Simulation summary

crystal; symmetry; case; experiment; functional; result
SbInO3; Pnma, #62; -; -; r²SCAN+D4; hole mass (harmonic mean over directions) 2.008 m_e
MgZnO2; P-6m2; +3% biaxial strain in the (10-10) plane, other dimensions held; Mg0.5Zn0.5O (alloy): band gap 4.5 eV (film, metastable solid solution); LMBJ; calculated band gap 3.37 eV